{"compound": "PdNi", "space_group": "Cmcm", "system": "in the ferromagnetic phase", "method": "DFT (r2SCAN)", "near-Fermi-level density of states (DOS, window half-width ≈ 0.4 eV) [states/eV per atom]": 1.277, "electron spin polarization in an energy window around EF [%]": -72.88, "largest on-site spin moment [μB]": 0.893}
{"compound": "V₅S₄Se₆", "space_group": "P3m1", "system": "-3.6% axial strain along [11̄00] at fixed cross-section", "method": "HSE06+D3(BJ)", "near-Fermi-level density of states (DOS, window half-width ≈ 0.4 eV) [states/eV per atom]": 0.396}
{"compound": "NbPdSi", "space_group": "Pnma", "system": "+2% [100] uniaxial strain", "method": "HISS", "near-Fermi-level density of states (DOS, window half-width ≈ 0.4 eV) [states/eV per atom]": 0.389, "strain energy [meV atom⁻¹]": 3.648, "uniaxial tensile stress (negative in compression) [GPa]": 3.943}
{"compound": "MoAs", "space_group": "Cmcm", "method": "DFT (PBEsol)", "near-Fermi-level density of states (DOS, window half-width ≈ 0.4 eV) [states/eV per atom]": 0.678, "Voigt–Reuss–Hill shear modulus [GPa]": 91.88, "isotropic Young's modulus in the Voigt–Reuss–Hill (VRH) scheme [GPa]": 239.2, "polycrystalline Poisson's ratio ν (Hill average)": 0.301, "isotropic aggregate VP [km s⁻¹]": 5.940, "polycrystalline transverse sound velocity [km s⁻¹]": 3.167}
{"compound": "AgSb₂Cl₁₂", "space_group": "P1̄", "method": "r2SCAN+D3(BJ)", "near-Fermi-level density of states (DOS, window half-width ≈ 0.4 eV) [states/eV per atom]": 0.301, "Voigt–Reuss–Hill shear modulus [GPa]": 8.56, "isotropic Young's modulus in the Voigt–Reuss–Hill (VRH) scheme [GPa]": 21.62, "polycrystalline Poisson's ratio ν (Hill average)": 0.263}
{"compound": "W₃SnSe₈", "space_group": "P6̄m2", "method": "GFN1-xTB (tight binding)", "remark": "doubtful: it relaxed to a cell whose proportions differ from the given one's by over 8%", "near-Fermi-level density of states (DOS, window half-width ≈ 0.4 eV) [states/eV per atom]": 0.147}
{"compound": "Zr₆CN₅", "space_group": "C2/m", "system": "+1% [010] uniaxial strain", "method": "DFT (PBEsol)", "near-Fermi-level density of states (DOS, window half-width ≈ 0.4 eV) [states/eV per atom]": 0.287, "strain energy [meV atom⁻¹]": 1.402, "uniaxial tensile stress (negative in compression) [GPa]": 3.886}
{"compound": "HfSn2NbS8", "space_group": "C2/m", "method": "LAK", "near-Fermi-level density of states (DOS, window half-width ≈ 0.4 eV) [states/eV per atom]": 0.277}